{"formula": "a free-standing (101) film of 3 cation layers cut from tetragonal (P42/nmc) Hf0.5Zr0.5O2", "case": "indexed on a 3.6 × 3.6 × 5.2 Å cell, Hf and Zr in alternate planes, in-plane lattice relaxed, with areas as cut, bare", "xc": "r2SCAN+rVV10", "remark": "not checked against measurements", "surface energy (mean of both faces) [J m-2]": 1.2}
{"formula": "TiN(221) surface", "sg": "Fm-3m", "case": "unreconstructed step, vicinal (111) with Ti-terminated terraces, second-lowest-energy edge in PBEsol at midway chemical potentials, least-coordinated atom Ti (2 neighbours), 0.33 N atoms per period missing compared with bulk and terraces", "xc": "PBEsol", "remark": "not checked against measurements", "surface energy (chemical potentials midway between the pure elements' limits) [J m-2]": 4.2}
{"formula": "free-standing HfO2 slab (parent phase: tetragonal P42/nmc, orientation: (100), cation layers: 8)", "case": "uncapped and unpassivated, modeled in a 2×1 cell, hkl referred to a 3.6 × 3.6 × 5.2 Å unit cell", "xc": "LDA on r2SCAN+rVV10 geometries", "remark": "not checked against measurements; it may have no barrier to the lower form; only metastable", "surface energy (mean of both faces) [J m-2]": 2.0, "ΔE vs. bulk monoclinic (P21/c) [meV per cation]": 688.0, "absolute vacuum-level difference between the two surfaces [eV]": 1.50}